Simulation summary

Ba₂AsSe (I4₁/amd)
functional: DFT-HSE06
calculated band gap: 0.90 eV

Zn2NiO4 (C2/m)
functional: DFT-HSE06
calculated band gap: 1.53 eV

NaMn₇Ir₆As (P4/nmm)
functional: DFT-r2SCAN
calculated band gap: 0.00 eV

Mg3Co2Sc2O8 (Fmmm)
functional: DFT-HSE06
calculated band gap: 3.95 eV

SrY₂Te₄ (R3̄m)
functional: DFT-HSE06
calculated band gap: 1.70 eV

CuGa₂O₂(PO₄) (C2/c)
functional: DFT-HSE06
calculated band gap: 3.20 eV

Lu₄Zr₃O₁₀SCl₂ (Pm)
functional: G0W0 with spin-orbit coupling
calculated band gap: 5.18 eV

LiBaCuTe2 (Fddd)
functional: DFT-HSE06
calculated band gap: 1.33 eV

Tl₂Cd₁₃Te₁₆ (P4̄m2)
functional: r2SCAN+rVV10
calculated band gap: 0.72 eV

NbO(PO4) (Pca21)
functional: DFT-HSE06
calculated band gap: 4.13 eV

RbNbB₂O₆ (Pc)
functional: DFT-r2SCAN
calculated band gap: 4.00 eV

GaAs₃O₆ (P31c)
functional: DFT-HSE06
calculated band gap: 5.00 eV

CaPd3S4 (Pm-3n)
functional: DFT-r2SCAN
calculated band gap: 0.00 eV

NiPt3 (R-3m)
functional: DFT-r2SCAN
calculated band gap: 0.00 eV

In₇GaP₈ (F4̄3m)
functional: DFT-HSE06
calculated band gap: 1.41 eV

Ba2PdPt (P-3m1)
functional: DFT-r2SCAN
calculated band gap: 0.00 eV

Ba₃AgIO₇ (Cmcm)
functional: DFT-HSE06
calculated band gap: 1.74 eV

RbGaH₃ (P2₁/c), start: r²SCAN
functional: GW (G0W0 from r2SCAN)
calculated band gap: 5.96 eV

MnPdTe (F-43m)
functional: DFT-r2SCAN
calculated band gap: 0.00 eV

AgScTe₂ (P3m1)
functional: DFT-HSE06
calculated band gap: 1.23 eV

Sc₃MoO₆ (Ia3̄)
functional: r2SCAN+U
calculated band gap: 2.90 eV

potassium tetrahydridozincate (Pnma)
functional: DFT-HSE06
calculated band gap: 5.26 eV

Na₆CrO₄(O₂)₂ (P2₁/m)
functional: DFT-HSE06
calculated band gap: 1.44 eV

ScW₃N₆ (P6₃/mcm)
functional: DFT-r2SCAN
calculated band gap: 0.00 eV

Li₈PbBi₂ZnO₁₂ (P2)
functional: G0W0 with spin-orbit coupling
calculated band gap: 2.40 eV

NbVO₅ (P2₁2₁2₁), no spin
functional: DFT-r2SCAN
calculated band gap: 2.40 eV

HgCdBe2Te4 (I-4)
functional: DFT-r2SCAN
calculated band gap: 1.56 eV

Li₃Cd₂₈VSe₃₂ (P4̄3m)
functional: DFT-HSE06
calculated band gap: 1.32 eV

KNaCdTe₂ (Pnma)
functional: DFT-HSE06
calculated band gap: 2.10 eV

Be₂GeSiN₄ (Pc)
functional: DFT-HSE06
calculated band gap: 6.07 eV

NbInAl₂ (I4/mmm)
functional: DFT-PBEsol
calculated band gap: 0.00 eV

Ti2AuN (P63/mmc), no spin
functional: DFT-r2SCAN
calculated band gap: 0.00 eV